First-principles data

compound  symmetry  system  method  remark  softest optical mode frequency at q = 0 in GGA-PBEsol (negative if unstable) [cm-1]  PBEsol maximum zone-center phonon frequency without the nonanalytic term [cm-1]  lowest phonon frequency at cell-doubling q-points (PBEsol, negative if imaginary) [cm-1]  most negative phonon frequency (PBEsol, 0 if no imaginary modes) [cm-1]  PBEsol highest phonon frequency ω_max [cm-1]  average phonon wavenumber in GGA-PBEsol [cm-1]
LiCe4S5  I4/m  element: Li  PBEsol, harmonic  relaxed again to a volume 9% smaller than its try's  87  289  49  0  291  185